Calculated properties

CaZnSi2N4 (I-4) by r²SCAN → lattice constant a 4.848 Å, lattice constant c 7.636 Å, density 4.028 g/cm³, mean distance to the nearest neighbour 1.863 Å
TiTaSb (I4/mmm) by r²SCAN → lattice constant a 4.034 Å, lattice constant c 14.33 Å, density 9.982 g/cm³, mean distance to the nearest neighbour 2.813 Å, shortest distance from Ta to its first shell of neighbours 2.853 Å, longest distance from Ta to its first shell of neighbours 3.028 Å
In3Al2P3As2 (Imm2) by r²SCAN → lattice constant a 4.099 Å, lattice constant b 4.109 Å, lattice constant c 29.11 Å, density 4.343 g/cm³, mean distance to the nearest neighbour 2.492 Å
TaPt (P4/mmm) by r²SCAN → lattice constant a 2.802 Å, lattice constant c 4.104 Å, density 19.37 g/cm³, mean distance to the nearest neighbour 2.802 Å, shortest distance from Pt to another atom 2.802 Å